Simulation summary

[r²SCAN] Pt9FeMg2 [P4/mmm, #123]: shear modulus = 89.5 GPa, elastic modulus = 236 GPa, Poisson's ratio = 0.32, volumetric mass density = 17.2 g/cm^3, bulk modulus under hydrostatic loading = 218 GPa, universal anisotropic index = 0.45
[r²SCAN] MoNdO4Cl [Pbam, #55]: hole effective mass along a = 0.66 m_0
[r²SCAN] Co4Mn3V [I4/mmm, #139]: net magnetization = 1.72 T, P(E_F) = 59 %
[r2SCAN+rVV10 shifted to the HSE06 gap] C20H22CdN8O6 [P-1, #2]: RI at 589 nm (47° from the c axis) = 1.51, index of refraction at 38° to the a-axis for a wavelength of 589 nm = 1.94, refractive index at 589 nm for light polarized at 40° to b = 2.52
[r2SCAN+rVV10] IrRhCl6 [C2, #5]: average volume per atom = 22.0 A^3/atom
[r²SCAN] SnAu2Ca8 [C2/m, #12]: heat of formation = -0.50 eV/atom
[r²SCAN] Y6Si2AsS3 [C2/m]: worst-axis ρ_0λ = 39.3 ×10⁻¹⁶ Ω m²
[r²SCAN] RhNi5Co6 [Cmmm, #65]: ⟨q_Bader⟩(Co) = 0.18 e, ⟨q_Bader⟩(Ni) = -0.12 e, ⟨q_Bader⟩(Rh) = -0.47 e
[r²SCAN] CaB12C2 [Imma, #74]: n-type DOS effective mass = 0.53 m_0, effective density of states in the conduction band at room temperature = 9.8e+18 cm^-3, energy separation to the next conduction band = 1.70 eV, m_h* = 1.2 m_0, m_dh* = 2.3 m_0, effective DOS N_v (T = 300 K) = 8.8e+19 cm^-3
[r2SCAN shifted to the HSE06 gap] PuMgNa2S4 [P2/m, #10]: RI (long-wavelength limit) = 2.31, ε_inf = 5.35, index of refraction n for 589 nm light = 2.56, long-wavelength birefringence = 0.257, optical birefringence at 589 nm = 0.354, photon energy at which the direct absorption coefficient reaches 1 μm⁻¹ = 2.01 eV
[r2SCAN+U+rVV10 shifted to the HSE06 gap] FeKH4P4O14 [P-1, #2]: RI (long-wavelength limit) = 1.61, ε_inf = 2.60, index of refraction n for 589 nm light = 1.63, long-wavelength birefringence = 0.045, optical birefringence at 589 nm = 0.049, V_d = 45
[r2SCAN+rVV10] C6H8CuIN2 [P21/c] (remark: elastically unstable): elastic tensor component C11 = 21.8 GPa, elastic tensor component C12 = 10.2 GPa, elastic tensor component C13 = 5.5 GPa, elastic tensor component C22 = 26.7 GPa, elastic tensor component C23 = 5.3 GPa, elastic tensor component C33 = 20.2 GPa
[r²SCAN] MgSc2Y6 [P4_2/mnm, #136]: shortest Y–Mg distance = 3.25 angstrom, shortest Y–Sc distance = 3.31 angstrom
[r2SCAN+rVV10] C9H13Cl2N3O [P-1, #2]: average QTAIM atomic volume of C = 9.9 Å^3, average QTAIM atomic volume of H = 4.1 Å^3, average QTAIM atomic volume of O = 18.6 Å^3, average QTAIM atomic volume of N = 12.2 Å^3, average QTAIM atomic volume of Cl = 33.6 Å^3
[r²SCAN] PdRhHf4 [Cmmm, #65]: shortest Hf–Pd distance = 2.84 angstrom, shortest Hf–Rh distance = 2.84 angstrom
[r²SCAN] SnMo5V6 [Immm, #71]: electronic DOS at the Fermi energy = 0.70 per eV per atom
[r²SCAN] Al4CuRh5 [P4/mmm, #123]: elastic tensor component C11 = 344 GPa, elastic tensor component C12 = 147 GPa, elastic tensor component C13 = 150 GPa, elastic tensor component C33 = 332 GPa, elastic tensor component C44 = 121 GPa, elastic tensor component C66 = 124 GPa
[r²SCAN] CuRhLaP2 [I-4m2, #119]: La-5d N(E_F) per eV per La atom = 0.34, La-4f N(E_F) per eV per La atom = 0.078, Rh-4d N(E_F) per eV per Rh atom = 0.43, Cu-3d N(E_F) per eV per Cu atom = 0.10, P-3p N(E_F) per eV per P atom = 0.20
[r²SCAN] NdPdGa [Pnma]: shear modulus = 22.5 GPa, elastic modulus = 62.5 GPa, Poisson's ratio = 0.39, volumetric mass density = 8.50 g/cm^3, bulk modulus under hydrostatic loading = 91.6 GPa, universal anisotropic index = 0.85
[r2SCAN shifted to the HSE06 gap] RhRbTeO6 [P312, #149]: RI (long-wavelength limit) = 2.16, ε_inf = 4.66, index of refraction n for 589 nm light = 2.00, long-wavelength birefringence = 0.318, optical birefringence at 589 nm = 0.963, photon energy at which the direct absorption coefficient reaches 1 μm⁻¹ = 1.83 eV
[r²SCAN] Ga2Ag5Mg4 [C2/m, #12]: ω_p = 6.09 eV, v_F,rms = 9.83 ×10⁵ m/s, product of resistivity and mean free path = 13.9 ×10⁻¹⁶ Ω m², smallest intraband plasma frequency = 5.77 eV, largest intraband plasma frequency = 6.28 eV, product of bulk resistivity and mean free path (ρ_0λ) along the optimal axis = 13.2 ×10⁻¹⁶ Ω m²
[r²SCAN] MoIn2TeO8 [Cmmm, #65]: magnitude of e²qQ/h at the Mo site = 2.95 MHz, highest pure quadrupole resonance frequency of molybdenum = 0.883 MHz, electric field gradient V_zz at Te = 10.5 ×10²¹ V/m², asymmetry parameter η of the Te EFG tensor = 0.04
[r2SCAN+U] CrNiAsO6 [P4_2nm, #102]: worst-axis ρ_0λ = 467 ×10⁻¹⁶ Ω m², transport spin polarization P_t = 100 %
[r2SCAN+rVV10] PbNaAs [P6_3mc, #186]: heat of formation = -0.36 eV/atom
[r²SCAN] Al12CoCr [Amm2, #38]: worst-axis ρ_0λ = 53.2 ×10⁻¹⁶ Ω m²
[HSE06] Mo2CrInO8 [P-3m1, #164]: calculated smallest direct gap = 3.52 eV
[r²SCAN] Y2PdCu3Al4 [P-4m2]: unscreened plasma energy of the conduction electrons = 5.57 eV, minimum Drude plasma frequency over polarization directions = 4.71 eV, position of the lowest plasmon resonance = 14.09 eV, plasmonic quality factor −ε_1/ε_2 at 633 nm = 1.0, total solar absorptance of an opaque surface = 33 %, daylight transmittance of a 10 nm film = 46 %
[r2SCAN+rVV10] HgPbS2 [R-3m, #166]: electron effective mass in the ab plane = 0.48 m_0, electron effective mass m_e* along the c direction = 0.35 m_0
[r²SCAN] Zn2Cu6Ca3 [Im-3m, #229]: reflectivity for light of wavelength 450 nm = 52 %, reflectivity for light of wavelength 550 nm = 63 %, reflectivity for light of wavelength 633 nm = 70 %, reflectivity for light of wavelength 650 nm = 72 %
[r²SCAN] SnZnCa [Pnma, #62]: C_abs/V of a small sphere in water (400–700 nm) = 10 μm²/μm³, C_abs/V of a small sphere in water (700–1350 nm) = 2.9 μm²/μm³
[r²SCAN] LuNaO2 [R-3m, #166]: Lu 5d orbital occupancy per atom = 1.3, band center ε_5d − E_VBM of occupied Lu states = -2.43 eV, Lu 4f orbital occupancy per atom = 14, band center ε_4f − E_VBM of occupied Lu states = -1.67 eV, O 2p orbital occupancy per atom = 5.0, band center ε_2p − E_VBM of occupied O states = -1.86 eV
[r²SCAN] YMg2CBi [P4/mmm, #123]: L* (CIELAB colour) = 75, CIE 1976 a* coordinate = -2, CIELAB b* (+ yellow, − blue) = 0.00, metric chroma C*_ab = 2